Simulation summary

At the DFT (LDA) level, Hf<sub>2</sub>Ti<sub>2</sub>Ni<sub>4</sub>SiGe<sub>3</sub> in Cm, monoclinic (remark: doubtful: it includes the strain energy of another functional's geometry) shows a HfTiNi<sub>2</sub>Si<sub>2</sub>–HfTiNi<sub>2</sub>Ge<sub>2</sub> mixing energy (R3m endmembers as reference) of 2.480 meV atom⁻¹.
At the DFT (LDA) level, Hf2Ti2Ni4Si3Ge in Cm (remark: doubtful: it includes the strain energy of another functional's geometry) shows a HfTiNi<sub>2</sub>Si<sub>2</sub>–HfTiNi<sub>2</sub>Ge<sub>2</sub> mixing energy (R3m endmembers as reference) of 2.984 meV atom⁻¹.